Simulation summary

Within DFT (r2SCAN), delafossite AlCuO2 [#166] (temperature: 300) is found to have a highest principal lattice thermal conductivity (LTC) at 300 K from an r2SCAN phonon BTE calculation of 76.51 W/(m·K), an average lattice thermal conductivity κL at 300 K without isotope scattering (Boltzmann transport equation, r2SCAN) of 63.93 W/(m·K), a τ_4ph⁻¹/τ_tot⁻¹ for heat-carrying modes (r2SCAN-BTE, T = 300 K) of 8.5 %, a thermal-conductivity-weighted median phonon mean free path at 300 K from r2SCAN BTE calculations of 84.7 nm and a lattice thermal conductivity κL in the c direction at 300 K from the phonon BTE with the r2SCAN functional of 76.51 W/(m·K). When it is measured, the thermal conductivity is 3.5 W/(m K) (delafossite, 298 K). Ru6Ba10O31 [#157] (temperature: 300) was studied in DFT (r2SCAN) (remark: without scattering by spins), where its highest principal lattice thermal conductivity (LTC) at 300 K from an r2SCAN phonon BTE calculation equals 1.03 W/(m·K), its average lattice thermal conductivity κL at 300 K without isotope scattering (Boltzmann transport equation, r2SCAN) equals 1.03 W/(m·K), its κ_lat along the a axis at 300 K from the phonon Boltzmann equation in r2SCAN equals 1.03 W/(m·K), its b-axis κl at T = 300 K obtained by solving the BTE with the r²SCAN functional equals 1.03 W/(m·K) and its lattice thermal conductivity κL in the c direction at 300 K from the phonon BTE with the r2SCAN functional equals 1.03 W/(m·K). Within r2SCAN+rVV10, In4AsP3 [I-42m] is found to have a highest principal lattice thermal conductivity (LTC) at 300 K from an r2SCAN phonon BTE calculation of 36.02 W/(m·K). BaSe2 [C2221] (temperature: 300) was studied in r2SCAN+rVV10, where its highest principal lattice thermal conductivity (LTC) at 300 K from an r2SCAN phonon BTE calculation equals 1.65 W/(m·K), its average lattice thermal conductivity κL at 300 K without isotope scattering (Boltzmann transport equation, r2SCAN) equals 1.46 W/(m·K), its τ_4ph⁻¹/τ_tot⁻¹ for heat-carrying modes (r2SCAN-BTE, T = 300 K) equals 10.3 %, its thermal-conductivity-weighted median phonon mean free path at 300 K from r2SCAN BTE calculations equals 15.0 nm, its κ_lat along the a axis at 300 K from the phonon Boltzmann equation in r2SCAN equals 1.27 W/(m·K) and its b-axis κl at T = 300 K obtained by solving the BTE with the r²SCAN functional equals 1.43 W/(m·K). Within DFT (r2SCAN), A-type Dy2O3 is found to have a highest principal lattice thermal conductivity (LTC) at 300 K from an r2SCAN phonon BTE calculation of 5.97 W/(m·K). HfO2 [Pca21] was studied in DFT (r2SCAN), where its highest principal lattice thermal conductivity (LTC) at 300 K from an r2SCAN phonon BTE calculation equals 12.35 W/(m·K). ThOs2P2 [Pnma] (temperature: 300) was studied in DFT (r2SCAN), where its highest principal lattice thermal conductivity (LTC) at 300 K from an r2SCAN phonon BTE calculation equals 12.10 W/(m·K), its average lattice thermal conductivity κL at 300 K without isotope scattering (Boltzmann transport equation, r2SCAN) equals 10.01 W/(m·K), its τ_4ph⁻¹/τ_tot⁻¹ for heat-carrying modes (r2SCAN-BTE, T = 300 K) equals 6.8 %, its thermal-conductivity-weighted median phonon mean free path at 300 K from r2SCAN BTE calculations equals 61.7 nm, its κ_lat along the a axis at 300 K from the phonon Boltzmann equation in r2SCAN equals 9.04 W/(m·K) and its b-axis κl at T = 300 K obtained by solving the BTE with the r²SCAN functional equals 12.10 W/(m·K). Sc2TeS2 [#71] was studied in r2SCAN+rVV10, where its highest principal lattice thermal conductivity (LTC) at 300 K from an r2SCAN phonon BTE calculation equals 8.01 W/(m·K).